DFT results

r2SCAN+rVV10 gives Hf0.5Zr0.5O2:Mg (Pca2₁, 3.12% cation-site substitution, 1.56% of O sites vacant for charge balance) ((001) epitaxial film, +3% biaxial strain, alloy modeled by one Zr16Hf15MgO63 SQS) a mean polar shift of the anions from ideal fluorite positions of 0.228 angstrom. r2SCAN+rVV10 gives Y/Nb co-substituted Pca2₁ HfO2 (Y on 6.25% of cation sites, Nb on 6.25% of cation sites) ((001) epitaxial film, -2% biaxial strain, alloy modeled by one Hf28Y2Nb2O64 SQS) a mean polar shift of the anions from ideal fluorite positions of 0.300 angstrom. r2SCAN+rVV10 predicts that HfO2:Sc (Pca2₁, 6.25% cation-site substitution, 1.56% of O sites vacant for charge balance) ((111) epitaxial film, -3% biaxial strain, alloy modeled by one Hf30Sc2O63 SQS) has a mean polar shift of the anions from ideal fluorite positions of 0.287 angstrom. r2SCAN+rVV10 predicts that ZrO2:Mg (Pca2₁, 6.25% cation-site substitution, 3.12% of O sites vacant for charge balance) ((111) epitaxial film, 0% biaxial strain, alloy modeled by one Zr30Mg2O62 SQS) has a mean polar shift of the anions from ideal fluorite positions of 0.234 angstrom.